## hcp Ag, (0001) face, 19.1 Å thick
PW91 results
calculated electronic band gap: 0.00 eV
experimental value: bulk Ag (phase not stated): band gap = 0 eV (a metal, no gap)

## In2SeS [Pmn21], (100) surface, 8.2 Å film
PBE0@PBE results
calculated min. direct gap: 2.835 eV

## GeSiN₂O [#4], (100) face, 9.6 Å thick
DFT (PBEsol) results
average nearest-neighbor distance: 1.692 Å
extent of the slab's atomic coordinates along the surface normal: 8.122 Å
shortest interatomic contact: 1.618 Å

## SnCuO₂ [#99], 2D slab, 1 monolayer
LDA+U results
remark: doubtful
vacuum work function: 5.20 eV